Relaxed structures from a DFT study of these cases:
- an O vacancy with 2 Al in place of 2 Hf beside it near the interface of amorphous HfO2 on amorphous SiO2
- an O vacancy near the interface of amorphous HfO2 on amorphous SiO2

They can include metastable forms and reference structures, such as a clean host or a free molecule. Learned potentials proposed many of the starting structures, and made any amorphous part.

A periodic cell (Al2Hf38O149Si35), relaxed in r2SCAN:
224
Lattice="11 0 0 0 11 0 0 0 24.3671" pbc="T T T"
O 6.995 3.705 0.104
Si 7.961 2.392 0.205
Hf 8.049 7.348 0.157
Hf 3.29 10.769 0.22
O 0.721 8.712 0.45
O 1.205 3.238 0.587
Hf 4.346 7.633 0.896
O 7 1.271 0.957
O 9.297 2.82 1.07
O 1.603 0.249 1.24
Hf 10.636 4.64 1.155
O 6.265 8.018 1.257
Hf 10.788 10.342 1.282
O 9.061 8.732 1.386
O 8.758 5.845 1.508
Hf 7.272 10.082 1.472
O 3.975 0.882 1.884
O 3.367 9.248 1.919
O 9.033 0.164 1.95
Hf 2.2 2.059 2.095
O 0.736 5.859 2.283
O 4.263 3.399 2.543
O 3.535 6.707 2.491
Hf 5.694 1.965 2.715
O 0.226 1.451 2.928
O 0.271 9.129 2.939
O 5.847 10.774 2.926
O 7.415 3.034 3.008
Hf 9.302 1.907 3.084
O 9.889 4.131 3.224
Hf 7.97 4.996 3.246
Hf 1.741 7.667 3.233
O 7.605 9.149 3.297
Hf 9.414 8.296 3.412
O 1.621 3.453 3.454
Hf 3.756 10.441 3.528
Hf 4.122 5.098 3.686
O 6.072 5.537 3.68
O 2.583 0.982 3.962
Hf 0.498 4.992 4.321
O 8.248 0.619 4.352
O 8.451 6.686 4.354
O 0.034 7.129 4.39
O 2.825 8.752 4.529
O 2.3 5.98 4.613
O 5.44 1.667 4.669
Hf 6.731 10.119 4.814
Hf 1.212 2.002 5.059
O 10.107 2.347 5.178
O 4.743 10.18 5.248
O 4.006 3.887 5.34
O 9.379 9.126 5.296
O 7.709 4.446 5.5
O 6.25 8.202 5.487
O 4.575 6.323 5.611
O 0.384 0.197 5.788
Hf 6.664 6.256 5.809
O 1.379 3.878 5.872
Hf 9.317 0.353 6.039
O 10.28 5.311 5.96
Hf 9.974 7.332 6.206
Hf 4.249 8.387 6.197
Hf 4.556 2.204 6.384
Hf 9.183 3.666 6.569
Hf 2.896 5.19 6.587
O 2.534 1.627 6.698
O 7.397 10.631 6.655
O 8.519 1.845 7.133
O 8.235 6.846 7.1
O 0.523 8.201 7.114
Hf 0.885 10.225 7.434
O 2.786 9.605 7.532
O 4.926 0.563 7.588
O 3.438 6.969 7.616
O 6.078 2.788 7.689
O 3.599 3.718 7.934
O 1.356 5.705 7.902
O 5.208 8.787 7.934
O 9.813 10.454 7.864
O 6.086 5.826 8.011
Hf 6.895 0.875 8.129
O 0.309 3.133 8.285
O 9.163 4.403 8.417
Hf 2.095 2.325 8.592
Hf 1.814 7.61 8.691
O 0.879 0.632 8.861
Hf 8.018 6.064 9.006
Hf 4.143 10.35 9.088
Hf 5.359 4.026 9.236
O 10.009 6.668 9.247
Hf 0.111 4.829 9.287
Hf 5.037 7.348 9.329
O 8.315 1.21 9.628
O 0.569 9.124 9.589
O 6.208 10.518 9.598
O 3.278 1.134 9.654
Hf 10.106 0.055 9.789
O 7.058 7.627 9.778
O 3.339 8.443 9.764
O 7.232 4.408 10.059
O 4.173 5.585 10.069
O 1.363 6.461 10.399
O 5.018 2.685 10.501
O 1.839 3.911 10.459
O 9.237 9.444 10.744
Hf 8.551 2.899 10.762
Hf 10.57 7.809 10.88
O 10.335 1.604 11.038
O 10.154 4.129 11.02
Hf 7.181 9.382 11.004
Al 2.731 5.458 11.151
O 5.26 8.378 11.268
O 4.002 10.603 11.302
Al 4.126 1.461 11.457
O 8.975 6.799 11.707
Hf 0.63 2.908 11.971
O 7.288 10.929 12.136
Si 4.263 9.294 12.201
O 2.558 1.915 12.268
O 7.715 2.468 12.429
O 0.465 7.591 12.596
O 5.245 1.483 12.841
O 3.378 5.815 12.751
O 7.293 8.25 12.94
Si 6.803 1.214 13.004
O 3.001 8.601 12.958
Si 8.431 7.083 13.185
O 0.852 4.293 13.349
O 0.45 1.659 13.537
O 5.213 9.71 13.468
Si 2.001 1.354 13.738
O 7.742 5.834 13.934
O 2.316 10.814 13.938
Si 4.209 5.982 14.123
Si 6.156 8.585 14.118
O 5.344 7.194 14.182
Si 0.084 7.547 14.155
O 9.48 7.814 14.182
Si 2.409 9.273 14.331
O 4.92 4.55 14.439
O 7.258 0.878 14.54
O 9.551 4.126 14.598
Si 0.118 4.587 14.749
O 0.979 8.714 14.819
O 2.69 2.201 14.909
O 0.315 6.18 14.967
Si 8.239 4.877 15.155
O 7.018 9.285 15.298
O 3.421 6.341 15.534
O 3.401 9.127 15.604
O 7.066 3.905 15.694
Si 7.527 10.815 15.703
Si 5.449 3.914 15.838
O 0.61 3.875 16.104
O 4.916 2.426 16.183
O 9.071 10.907 16.233
Si 3.385 1.952 16.338
O 8.709 5.809 16.391
O 3.213 0.428 16.779
O 0.258 1.322 16.885
O 6.643 0.191 17.004
Si 4.169 6.277 16.991
Si 3.334 9.869 17.039
O 4.835 4.795 17.069
O 5.477 7.225 17.23
Si 0.896 2.795 17.258
Si 9.921 0.571 17.448
O 2.503 2.754 17.437
O 4.678 9.638 17.861
Si 8.809 5.733 17.992
O 2.211 9.199 17.991
O 3.141 6.701 18.17
Si 6.106 10.262 18.187
O 9.098 1.702 18.295
O 8.803 4.226 18.532
O 10.102 6.546 18.485
O 7.029 8.956 18.473
Si 6.378 7.466 18.562
O 10.262 10.447 18.572
O 0.229 3.225 18.674
O 7.533 6.391 18.661
Si 2.507 7.956 19.003
Si 9.675 3.007 19.079
O 5.952 0.156 19.504
O 1.156 7.474 19.66
Si 10.613 7.174 19.872
O 5.623 7.222 19.967
Si 9.844 10.151 20.111
O 3.418 8.451 20.273
O 9.863 8.55 20.299
O 8.375 10.706 20.491
Si 6.966 0.456 20.701
O 9.56 2.883 20.698
O 7.119 2.05 20.809
O 10.439 6.109 21.093
Si 4.545 7.614 21.084
O 10.883 10.909 21.115
Si 8.25 2.841 21.642
O 3.828 6.3 21.703
O 7.711 4.315 22.009
O 6.263 10.95 22.061
O 5.326 8.483 22.245
O 1.026 7.505 22.546
Si 0.408 0.341 22.576
O 0.97 1.881 22.578
Si 10.664 6.562 22.636
O 5.138 4.261 22.697
O 2.546 4.126 22.802
Si 3.81 5.176 22.882
O 1.712 10.295 22.898
Si 6.09 9.69 23.02
O 8.464 2.047 23.058
O 9.414 7.414 23.146
Si 6.628 4.643 23.178
Si 1.953 2.792 23.511
Si 1.57 8.688 23.474
O 6.745 6.173 23.602
O 10.813 5.34 23.702
O 10.417 0.043 23.789
O 7.481 9.311 23.771
O 3.151 8.644 23.856
O 3.094 1.774 24.067
O 3.881 5.968 24.283
O 5.246 10.194 24.34

A periodic cell (Al2Hf38O149Si35, charge +2), relaxed in r2SCAN:
224
Lattice="11 0 0 0 11 0 0 0 24.3671" pbc="T T T"
O 7.016 3.658 0.086
Hf 8.066 7.329 0.13
Si 7.995 2.36 0.178
Hf 3.3 10.749 0.214
O 0.755 8.675 0.447
O 1.197 3.249 0.553
Hf 4.364 7.603 0.868
O 7.053 1.24 0.965
O 9.32 2.803 1.059
Hf 10.643 4.636 1.142
O 6.281 8 1.224
Hf 10.813 10.295 1.243
O 1.616 0.234 1.257
O 9.091 8.696 1.382
O 8.759 5.833 1.509
Hf 7.302 10.056 1.47
O 4.009 0.856 1.86
O 3.37 9.216 1.929
O 9.082 0.125 1.963
Hf 2.251 2.079 2.027
O 0.709 5.886 2.296
O 4.276 3.367 2.487
O 3.54 6.679 2.475
Hf 5.716 1.928 2.665
O 0.253 1.527 2.936
O 0.282 9.107 2.938
O 5.868 10.734 2.922
Hf 9.297 1.884 3.049
O 7.427 3.01 3.002
O 9.894 4.125 3.232
Hf 7.972 4.969 3.232
Hf 1.762 7.668 3.215
O 7.615 9.084 3.288
O 1.685 3.511 3.399
Hf 9.434 8.257 3.388
Hf 3.778 10.43 3.508
Hf 4.088 5.043 3.635
O 6.053 5.496 3.697
O 2.604 0.987 3.904
O 8.223 0.579 4.333
Hf 0.481 5.01 4.307
O 8.458 6.656 4.361
O 0.041 7.13 4.432
O 5.402 1.634 4.615
O 2.296 5.973 4.604
O 2.817 8.742 4.552
Hf 6.747 10.049 4.797
Hf 1.18 1.994 4.918
O 10.066 2.297 5.151
O 4.761 10.136 5.237
O 4.011 3.885 5.332
O 9.364 9.106 5.301
O 7.739 4.418 5.484
O 6.248 8.156 5.518
O 0.368 0.149 5.632
O 4.54 6.316 5.634
Hf 6.63 6.192 5.746
O 1.381 3.854 5.83
Hf 9.307 0.327 5.989
O 10.286 5.306 6.019
Hf 9.94 7.322 6.209
Hf 4.238 8.352 6.198
Hf 4.483 2.132 6.294
Hf 2.866 5.193 6.541
O 2.469 1.526 6.579
Hf 9.21 3.6 6.557
O 7.42 10.556 6.663
O 8.464 1.805 7.095
O 8.183 6.807 7.114
O 0.501 8.198 7.19
Hf 0.978 10.232 7.242
O 2.838 9.589 7.465
O 4.883 0.492 7.561
O 5.992 2.701 7.606
O 3.341 6.951 7.652
O 9.966 10.492 7.825
O 0.038 3.07 7.942
O 3.493 3.661 7.858
O 6.033 5.657 7.928
O 1.309 5.634 7.986
O 5.162 8.723 8.006
Hf 6.881 0.835 8.07
Hf 1.849 2.374 8.386
O 8.998 4.305 8.477
O 1.122 0.513 8.844
Hf 1.713 7.52 8.786
Hf 7.862 5.983 8.936
Hf 4.157 10.273 8.992
Hf 5.227 4.044 9.066
Hf 10.97 4.723 9.18
O 9.875 6.602 9.287
Hf 4.889 7.276 9.458
O 8.334 1.062 9.578
O 3.399 1.442 9.574
O 6.157 10.498 9.585
O 3.211 8.428 9.794
O 0.465 9.05 9.755
Hf 10.201 10.88 9.761
O 6.938 7.485 9.883
O 7.017 4.158 10.025
O 4.303 5.49 10.016
O 1.481 3.529 10.086
O 4.51 2.249 10.161
Hf 8.499 2.817 10.589
O 1.141 6.378 10.585
O 9.121 9.374 10.71
Hf 10.381 7.704 10.896
O 10.416 1.484 10.968
O 10.035 4.08 10.972
Hf 7.086 9.37 10.987
O 5.121 8.447 11.302
O 3.866 10.69 11.267
Al 4.014 1.424 11.708
Hf 0.526 2.917 11.795
O 8.882 6.762 11.862
O 7.19 10.911 12.14
Si 4.138 9.392 12.211
O 2.433 1.923 12.348
O 7.78 2.431 12.313
Al 1.64 6.121 12.344
O 0.442 7.419 12.725
O 5.306 1.68 12.796
Si 6.848 1.26 12.972
O 7.166 8.304 12.971
O 2.811 8.843 12.965
O 0.804 4.653 13.073
O 3.117 6.183 13.218
Si 8.282 7.143 13.29
O 5.097 9.846 13.456
O 0.339 2.184 13.666
Si 1.75 1.452 13.814
O 1.544 10.872 13.783
O 7.593 5.954 14.106
O 9.389 7.907 14.214
Si 6.07 8.765 14.156
Si 10.951 7.553 14.304
Si 2.134 9.486 14.32
O 9.469 4.226 14.435
O 5.238 7.418 14.382
O 7.289 1.002 14.513
Si 4.128 6.211 14.465
Si 0.047 4.589 14.595
O 4.833 4.749 14.618
O 0.88 8.68 14.929
O 2.722 1.878 14.984
O 0.225 6.154 15.014
Si 8.199 4.91 15.197
O 6.994 9.462 15.271
O 3.187 9.63 15.515
O 7.038 3.915 15.703
Si 7.576 10.955 15.695
O 0.606 3.812 15.87
Si 5.429 3.977 15.931
O 3.454 6.523 15.921
O 4.886 2.475 16.164
O 9.139 10.978 16.156
Si 3.388 1.972 16.455
O 8.764 5.747 16.453
O 0.309 1.357 16.858
O 6.759 0.339 17.029
Si 3.364 9.993 17.084
O 3.266 0.58 17.233
Si 0.868 2.876 17.164
O 4.888 4.764 17.248
O 2.47 2.954 17.347
Si 4.28 6.269 17.309
Si 9.962 0.608 17.416
O 5.626 7.158 17.44
O 4.842 9.622 17.539
O 2.383 9.151 18.038
Si 8.919 5.744 18.058
Si 6.16 10.319 18.115
O 9.117 1.744 18.223
O 0.164 3.359 18.536
O 10.314 6.44 18.467
O 3.295 6.653 18.52
O 7.12 9.058 18.451
O 10.286 10.482 18.534
O 8.722 4.256 18.622
Si 6.56 7.555 18.699
O 7.802 6.588 18.795
Si 9.655 3.034 19.052
Si 2.618 7.992 19.158
O 5.894 0.137 19.469
O 1.21 7.612 19.757
Si 10.683 7.179 19.858
O 5.818 7.351 20.113
Si 9.838 10.137 20.063
O 9.839 8.528 20.192
O 3.542 8.529 20.395
O 8.366 10.701 20.425
Si 6.942 0.421 20.656
O 9.585 2.822 20.663
O 7.12 2.011 20.791
O 10.479 6.12 21.079
O 10.876 10.86 21.098
Si 4.649 7.625 21.175
Si 8.271 2.788 21.613
O 3.905 6.279 21.683
O 7.742 4.264 21.988
O 6.254 10.883 22.011
O 5.367 8.414 22.422
Si 0.416 0.315 22.547
O 0.99 1.853 22.55
Si 10.68 6.563 22.626
O 1.062 7.476 22.551
O 5.164 4.22 22.689
O 2.567 4.11 22.769
Si 3.844 5.147 22.857
O 1.724 10.276 22.888
O 8.492 1.999 23.035
O 9.438 7.434 23.124
Si 6.123 9.697 23.061
Si 6.66 4.597 23.155
Si 1.95 2.789 23.482
Si 1.596 8.669 23.462
O 6.794 6.123 23.588
O 10.802 5.34 23.698
O 10.435 0.02 23.773
O 7.527 9.341 23.798
O 3.174 8.646 23.859
O 3.074 1.785 24.11
O 3.901 5.943 24.262
O 5.277 10.236 24.362

A periodic cell (Al2Hf38O149Si35, charge +2), relaxed in r2SCAN:
224
Lattice="11 0 0 0 11 0 0 0 24.3671" pbc="T T T"
O 5.226 10.206 0.001
O 6.971 3.613 0.094
Hf 8.029 7.318 0.117
Si 7.967 2.316 0.161
Hf 3.255 10.727 0.221
O 0.701 8.664 0.444
O 1.185 3.238 0.608
O 7.018 1.184 0.922
Hf 4.322 7.587 0.901
O 9.298 2.752 1.034
Hf 10.546 4.596 1.088
O 1.577 0.231 1.265
O 6.242 7.988 1.273
Hf 10.782 10.281 1.253
O 8.714 5.727 1.377
O 9.038 8.645 1.427
Hf 7.272 10.018 1.502
O 3.969 0.817 1.867
O 9.049 0.103 1.993
O 3.336 9.202 1.966
Hf 2.221 2.057 2.072
O 0.594 5.854 2.319
O 4.16 3.322 2.462
O 3.441 6.65 2.491
Hf 5.675 1.911 2.577
O 0.24 1.514 2.949
O 7.396 2.943 2.947
O 0.274 9.099 2.944
O 5.864 10.727 2.937
Hf 9.277 1.856 3.079
Hf 7.878 4.942 3.112
O 9.82 4.069 3.186
Hf 1.747 7.698 3.265
O 7.623 9.148 3.362
Hf 9.405 8.274 3.453
Hf 3.818 10.417 3.533
O 1.634 3.474 3.607
Hf 4.026 5.008 3.628
O 5.972 5.45 3.584
O 2.604 0.951 3.923
Hf 0.374 5.017 4.219
O 8.431 6.609 4.171
O 8.29 0.585 4.438
O 5.413 1.616 4.526
O 0.063 7.16 4.476
O 2.862 8.724 4.564
O 2.23 5.875 4.684
Hf 6.779 10.097 4.898
Hf 1.143 1.888 4.954
O 10.075 2.322 5.185
O 3.883 3.819 5.287
O 7.651 4.405 5.327
O 4.769 10.179 5.325
O 9.351 9.053 5.403
O 0.353 0.071 5.512
O 6.27 8.161 5.5
O 4.549 6.278 5.593
Hf 6.673 6.191 5.742
O 10.251 5.25 5.907
Hf 9.343 0.315 6.135
Hf 4.523 2.111 6.201
O 1.308 3.701 6.185
Hf 4.298 8.307 6.208
Hf 10.088 7.352 6.285
Hf 9.064 3.627 6.43
O 2.426 1.373 6.599
Hf 2.943 5.223 6.592
O 7.475 10.587 6.765
O 8.266 6.816 6.993
O 8.542 1.832 7.216
O 0.504 8.443 7.202
Hf 1.318 10.532 7.18
O 6.052 2.759 7.308
O 0.658 3.263 7.443
O 2.861 9.321 7.429
O 3.47 6.837 7.739
O 4.745 0.677 7.768
O 3.627 3.671 7.789
O 6.163 5.613 7.802
O 1.24 5.809 7.82
O 10.482 10.917 7.944
O 5.18 8.707 8
Hf 6.873 0.967 8.257
O 9.198 4.306 8.319
Hf 2.441 2.274 8.707
Hf 1.727 7.66 8.675
Hf 7.913 6.043 8.892
O 2.152 0.302 8.958
Hf 4.134 10.201 9.014
Hf 5.402 3.858 9.103
Hf 0.053 4.747 9.106
O 9.94 6.596 9.215
Hf 4.897 7.2 9.46
O 6.184 10.451 9.55
O 8.591 0.941 9.669
O 6.433 2.236 9.796
O 6.947 7.513 9.81
O 3.216 8.373 9.813
O 0.501 8.968 9.854
Hf 10.214 10.735 9.922
O 3.926 2.405 10.049
O 1.354 3.371 9.959
O 7.197 4.551 10.039
O 4.486 5.382 10.008
O 1.123 6.201 10.54
Hf 8.225 2.825 10.559
O 9.108 9.221 10.742
O 10.014 3.839 10.802
Hf 10.415 7.592 10.907
Hf 7.078 9.364 10.965
O 10.968 1.038 11.098
O 3.892 10.791 11.189
O 5.118 8.505 11.258
Al 4.018 1.569 11.615
Hf 0.459 2.797 11.784
O 8.899 6.657 11.848
O 7.224 10.913 12.123
Si 4.143 9.479 12.153
Al 1.66 6.02 12.31
O 2.446 1.985 12.365
O 7.875 2.422 12.394
O 5.343 1.738 12.682
O 0.503 7.349 12.685
Si 6.859 1.26 12.95
O 7.172 8.268 12.939
O 2.811 8.922 12.891
O 0.799 4.596 13.048
O 3.134 6.159 13.182
Si 8.289 7.101 13.255
O 5.116 9.866 13.411
O 0.334 2.183 13.696
Si 1.792 1.527 13.835
O 1.669 10.946 13.92
O 7.592 5.939 14.104
O 9.424 7.872 14.143
Si 6.067 8.755 14.11
O 5.225 7.415 14.341
Si 10.988 7.52 14.254
Si 2.178 9.488 14.3
O 9.479 4.212 14.44
Si 4.136 6.192 14.438
O 7.204 0.985 14.514
Si 0.065 4.553 14.584
O 4.853 4.737 14.617
O 0.888 8.688 14.842
O 2.738 2.088 14.969
O 0.256 6.13 14.982
Si 8.208 4.9 15.193
O 6.978 9.441 15.247
O 3.24 9.478 15.501
O 7.05 3.911 15.72
Si 7.532 10.94 15.687
O 0.612 3.818 15.893
Si 5.44 3.977 15.943
O 3.446 6.499 15.888
O 4.898 2.479 16.217
O 9.097 10.991 16.151
Si 3.38 2.002 16.448
O 8.773 5.754 16.439
O 0.276 1.363 16.864
O 6.72 0.31 17.029
Si 3.341 9.956 17.046
O 3.204 0.544 17.076
Si 0.858 2.87 17.182
O 4.89 4.779 17.249
Si 4.256 6.272 17.286
Si 9.922 0.621 17.41
O 2.458 2.918 17.409
O 5.587 7.184 17.432
O 4.791 9.634 17.609
Si 8.904 5.76 18.043
O 2.338 9.151 18.016
Si 6.127 10.322 18.142
O 9.08 1.76 18.22
O 0.144 3.359 18.549
O 10.289 6.473 18.454
O 3.252 6.653 18.488
O 7.078 9.059 18.495
O 10.24 10.498 18.537
O 8.709 4.277 18.621
Si 6.521 7.55 18.699
O 7.772 6.594 18.767
Si 9.63 3.045 19.047
Si 2.587 7.993 19.134
O 5.87 0.158 19.486
Si 10.657 7.198 19.849
O 1.186 7.623 19.761
O 5.783 7.3 20.112
Si 9.808 10.154 20.068
O 9.816 8.545 20.204
O 3.521 8.514 20.374
O 8.341 10.721 20.448
Si 6.914 0.435 20.675
O 9.552 2.834 20.66
O 7.079 2.028 20.802
O 10.448 6.123 21.057
O 10.851 10.872 21.108
Si 4.615 7.609 21.167
Si 8.242 2.797 21.61
O 3.866 6.275 21.707
O 7.717 4.268 22.017
O 6.235 10.891 22.036
O 5.333 8.416 22.404
Si 0.381 0.309 22.564
O 0.953 1.848 22.597
Si 10.659 6.533 22.607
O 1.036 7.454 22.555
O 5.127 4.206 22.702
O 2.535 4.101 22.807
Si 3.811 5.141 22.877
O 1.69 10.261 22.901
O 8.47 1.985 23.018
O 9.416 7.39 23.135
Si 6.085 9.689 23.066
Si 6.621 4.58 23.175
Si 1.927 2.779 23.522
Si 1.556 8.65 23.469
O 6.733 6.106 23.617
O 10.796 5.287 23.652
O 10.396 0.002 23.785
O 7.483 9.315 23.812
O 3.13 8.621 23.888
O 3.054 1.767 24.131
O 3.878 5.93 24.287

A periodic cell (Al2Hf38O149Si35, charge +1, net moment 1 μB), relaxed in r2SCAN:
224
Lattice="11 0 0 0 11 0 0 0 24.3671" pbc="T T T"
O 6.979 3.612 0.102
Hf 8.049 7.304 0.13
Si 7.967 2.313 0.184
Hf 3.275 10.731 0.218
O 0.714 8.662 0.435
O 1.197 3.221 0.583
Hf 4.339 7.594 0.883
O 7.019 1.187 0.952
O 9.304 2.752 1.042
Hf 10.584 4.602 1.115
O 1.591 0.227 1.248
O 6.261 7.976 1.256
Hf 10.796 10.28 1.257
O 8.735 5.732 1.404
O 9.051 8.642 1.42
Hf 7.282 10.015 1.506
O 3.975 0.823 1.866
O 3.351 9.201 1.945
O 9.061 0.097 1.973
Hf 2.228 2.056 2.069
O 0.642 5.859 2.301
O 4.207 3.324 2.467
O 3.487 6.652 2.465
Hf 5.686 1.906 2.63
O 0.247 1.487 2.944
O 0.282 9.089 2.936
O 5.844 10.708 2.934
O 7.409 2.952 2.971
Hf 9.283 1.848 3.081
O 9.854 4.081 3.201
Hf 7.916 4.943 3.159
Hf 1.749 7.656 3.237
O 7.621 9.135 3.35
O 1.645 3.472 3.495
Hf 9.412 8.269 3.451
Hf 3.793 10.409 3.534
Hf 4.057 5.016 3.632
O 6.008 5.449 3.615
O 2.609 0.962 3.936
O 8.442 6.62 4.206
Hf 0.415 5.006 4.269
O 8.258 0.567 4.383
O 0.057 7.144 4.465
O 2.854 8.712 4.547
O 5.412 1.599 4.572
O 2.261 5.92 4.614
Hf 6.737 10.095 4.875
Hf 1.145 1.904 4.965
O 10.066 2.295 5.157
O 3.911 3.799 5.274
O 4.734 10.183 5.324
O 7.702 4.415 5.386
O 9.36 9.059 5.38
O 6.22 8.155 5.468
O 0.349 0.091 5.559
O 4.539 6.259 5.579
Hf 6.657 6.193 5.762
O 1.349 3.804 5.866
O 10.273 5.284 5.957
Hf 9.309 0.296 6.098
Hf 4.249 8.306 6.194
Hf 4.478 2.082 6.25
Hf 10.069 7.355 6.287
Hf 9.14 3.619 6.47
Hf 2.912 5.186 6.563
O 2.4 1.393 6.658
O 7.408 10.611 6.716
O 8.242 6.835 7.009
O 8.516 1.83 7.165
O 0.593 8.339 7.171
Hf 1.178 10.443 7.241
O 5.998 2.763 7.366
O 2.917 9.494 7.492
O 3.416 6.884 7.654
O 4.765 0.629 7.814
O 0.393 3.119 7.794
O 3.551 3.644 7.778
O 6.092 5.701 7.842
O 1.282 5.704 7.874
O 10.21 10.606 7.853
O 5.243 8.63 7.976
Hf 6.922 0.984 8.251
O 9.087 4.316 8.352
Hf 2.181 2.327 8.658
Hf 1.741 7.562 8.735
Hf 7.889 6.01 8.89
O 1.394 0.498 9.001
Hf 4.33 10.091 9.005
Hf 0.003 4.697 9.117
Hf 5.285 3.755 9.152
O 9.93 6.605 9.203
Hf 4.933 7.109 9.431
O 6.341 10.38 9.49
O 8.663 1.043 9.625
O 6.377 2.166 9.845
O 3.274 8.299 9.785
O 0.554 8.983 9.811
O 6.959 7.476 9.87
Hf 10.346 10.835 9.878
O 3.796 2.353 10.009
O 7.095 4.519 10.031
O 4.393 5.341 10.004
O 1.401 3.504 10.124
O 1.158 6.289 10.507
Hf 8.176 2.834 10.575
O 9.198 9.32 10.728
O 9.96 3.864 10.821
Hf 10.43 7.641 10.871
Hf 7.167 9.335 10.966
O 3.895 10.781 11.119
O 5.139 8.549 11.239
O 10.792 1.092 11.312
Al 3.936 1.55 11.581
Hf 0.433 2.858 11.781
O 8.916 6.713 11.833
Si 4.157 9.509 12.143
O 7.172 10.917 12.097
Al 1.685 6.057 12.267
O 2.376 1.893 12.411
O 7.783 2.443 12.409
O 5.259 1.711 12.667
O 0.512 7.369 12.659
Si 6.785 1.258 12.93
O 2.776 9.078 12.888
O 0.849 4.62 12.959
O 7.212 8.278 12.958
O 3.153 6.239 13.164
Si 8.329 7.101 13.265
O 5.122 9.868 13.418
Si 1.732 1.531 13.899
O 0.399 2.468 13.869
O 1.363 10.972 13.975
O 7.635 5.913 14.081
Si 6.095 8.773 14.106
Si 0.025 7.422 14.248
O 9.464 7.827 14.179
Si 2.075 9.563 14.297
O 9.491 4.132 14.42
Si 4.145 6.232 14.426
O 5.26 7.431 14.352
O 7.153 0.984 14.498
Si 0.119 4.353 14.525
O 4.839 4.761 14.6
O 0.275 5.995 14.89
O 0.935 8.58 14.866
O 2.763 1.922 15.028
Si 8.253 4.868 15.167
O 7.005 9.457 15.247
O 3.157 9.684 15.48
O 7.053 3.923 15.699
Si 7.543 10.965 15.671
Si 5.446 3.993 15.914
O 3.465 6.545 15.882
O 0.59 3.856 16
O 9.116 0.046 16.118
O 4.915 2.492 16.195
O 8.818 5.712 16.424
Si 3.42 1.99 16.501
O 0.316 1.357 16.895
O 6.76 0.316 17.038
Si 3.362 10.001 17.05
Si 0.887 2.873 17.233
O 4.882 4.779 17.225
O 3.302 0.585 17.256
Si 4.266 6.277 17.276
Si 9.939 0.63 17.403
O 2.493 2.942 17.417
O 5.611 7.16 17.443
O 4.841 9.601 17.489
Si 8.957 5.745 18.024
O 2.386 9.159 18.016
Si 6.141 10.296 18.108
O 9.106 1.765 18.224
O 10.335 6.471 18.446
O 3.262 6.647 18.481
O 7.094 9.041 18.482
O 10.229 10.482 18.515
O 0.2 3.305 18.635
O 8.775 4.276 18.64
O 7.818 6.582 18.739
Si 6.557 7.526 18.697
Si 9.664 3.028 19.081
Si 2.617 7.995 19.131
O 5.856 0.113 19.463
Si 10.687 7.195 19.847
O 1.212 7.647 19.762
O 5.832 7.276 20.118
Si 9.807 10.143 20.052
O 9.829 8.534 20.191
O 3.572 8.503 20.359
O 8.334 10.697 20.425
Si 6.9 0.4 20.653
O 9.543 2.798 20.686
O 7.068 1.993 20.794
O 10.478 6.12 21.054
O 10.843 10.869 21.092
Si 4.651 7.586 21.162
Si 8.222 2.76 21.622
O 3.886 6.253 21.677
O 7.705 4.237 22.01
O 6.226 10.851 22.012
O 5.355 8.383 22.412
Si 0.384 0.299 22.551
O 0.959 1.838 22.573
Si 10.672 6.528 22.612
O 1.048 7.451 22.552
O 5.131 4.196 22.709
O 2.541 4.091 22.785
Si 3.815 5.132 22.865
O 1.693 10.255 22.877
O 8.442 1.958 23.033
O 9.422 7.384 23.124
Si 6.102 9.665 23.066
Si 6.627 4.569 23.181
Si 1.936 2.764 23.501
Si 1.567 8.653 23.461
O 6.754 6.096 23.61
O 10.807 5.291 23.664
O 7.504 9.309 23.806
O 10.406 10.994 23.776
O 3.142 8.63 23.868
O 3.072 1.752 24.089
O 3.874 5.94 24.26
O 5.244 10.191 24.363
